Simulation summary

Calculations on N vacancy in MgGa2SiN4 (I-42m) with the study of a defect in HSE06 (with r²SCAN's lattice and size correction) yield a defect acceptor charge transition level (CTL) relative to E_V from the HSE06 hybrid functional of 3.79 eV, a depth of the deepest anion vacancy level from the nearest band edge (HSE06) of 0.85 eV and a donor level below the CBM (HSE06) of 0.85 eV.
With the study of a defect in HSE06 (with r²SCAN's lattice and size correction), we obtain for F on O's site in Ca4O(PO4)2 (P21) a defect acceptor charge transition level (CTL) relative to E_V from the HSE06 hybrid functional of 3.61 eV, a HSE06-calculated depth ΔE of the deepest defect level from the closer of E_c and E_v of 2.62 eV and a dopant donor level below the CBM (HSE06) of 2.62 eV.
Calculations on a La-on-Zn substitution in MgTe₃Zn₂ (Cc, no. 9) with the study of a defect in HSE06 (with r²SCAN+rVV10's lattice and size correction) yield a defect acceptor charge transition level (CTL) relative to E_V from the HSE06 hybrid functional of 2.23 eV, a HSE06-calculated depth ΔE of the deepest defect level from the closer of E_c and E_v of 0.36 eV and a HSE06 depth of the La donor level below the CBM of 0.36 eV.
With the study of a defect in HSE06 (with r²SCAN's lattice and size correction), we obtain for a Sn-on-Lu substitution in Lu₆O₁₂W (R3̄, no. 148) a defect acceptor charge transition level (CTL) relative to E_V from the HSE06 hybrid functional of 4.00 eV, a HSE06-calculated depth ΔE of the deepest defect level from the closer of E_c and E_v of 0.97 eV and a HSE06 depth of the Sn donor level below the CBM of 0.97 eV.
With the study of a defect in HSE06 (with r²SCAN+rVV10's lattice and size correction), we obtain for a Fe-on-Cd substitution in CdSeTe₄Zn₄ (Imm2, no. 44) a defect acceptor charge transition level (CTL) relative to E_V from the HSE06 hybrid functional of 1.97 eV and a HSE06-calculated depth ΔE of the deepest defect level from the closer of E_c and E_v of 0.07 eV.
Calculations on a Ge-on-In substitution in InO₁₉Ta₇ (P6̄c2, no. 188) with the study of a defect in HSE06 (with r²SCAN's lattice and size correction) yield a defect acceptor charge transition level (CTL) relative to E_V from the HSE06 hybrid functional of 1.90 eV, a HSE06-calculated depth ΔE of the deepest defect level from the closer of E_c and E_v of 1.72 eV and a HSE06 depth of the Ge donor level below the CBM of 1.72 eV.
With the study of a defect in HSE06 (with r²SCAN's lattice and size correction), we obtain for Se on As's site in Sm2As4O9 (P-1) (remark: 4f levels left out) a defect acceptor charge transition level (CTL) relative to E_V from the HSE06 hybrid functional of 2.20 eV, a HSE06-calculated depth ΔE of the deepest defect level from the closer of E_c and E_v of 2.20 eV and a dopant donor level below the CBM (HSE06) of 2.29 eV.
With the study of a defect in HSE06 (with r²SCAN+rVV10's lattice and size correction), we obtain for a Co-on-Mg substitution in zinc-blende MgSe a defect acceptor charge transition level (CTL) relative to E_V from the HSE06 hybrid functional of 3.43 eV and a HSE06-calculated depth ΔE of the deepest defect level from the closer of E_c and E_v of 0.23 eV.
Calculations on a Cu-on-Cd substitution in BeCd₃Se₄ (P4̄3m, no. 215) with the study of a defect in HSE06 (with r²SCAN+rVV10's lattice and size correction) yield a defect acceptor charge transition level (CTL) relative to E_V from the HSE06 hybrid functional of 1.01 eV and a HSE06-calculated depth ΔE of the deepest defect level from the closer of E_c and E_v of 1.01 eV.
Calculations on the As vacancy in monoclinic As₂Se₃ with the study of a defect in HSE06 (with r²SCAN+rVV10's lattice and size correction) yield a defect acceptor charge transition level (CTL) relative to E_V from the HSE06 hybrid functional of 0.92 eV, a HSE06 energy separation between the deepest arsenic vacancy level and the nearer band edge of 0.92 eV and a donor level below the CBM (HSE06) of 1.15 eV.
With the study of a defect in HSE06 (with r²SCAN's lattice and size correction), we obtain for a Ge-on-Te substitution in Bi₂O₁₆Te₂W₃ (C2/c, no. 15) a defect acceptor charge transition level (CTL) relative to E_V from the HSE06 hybrid functional of 2.61 eV and a HSE06-calculated depth ΔE of the deepest defect level from the closer of E_c and E_v of 1.72 eV.
Calculations on a Sb-on-Te substitution in chalcopyrite AgGaTe₂ with the study of a defect in HSE06 (with r²SCAN+rVV10's lattice and size correction) yield a defect acceptor charge transition level (CTL) relative to E_V from the HSE06 hybrid functional of 0.40 eV and a HSE06-calculated depth ΔE of the deepest defect level from the closer of E_c and E_v of 0.40 eV.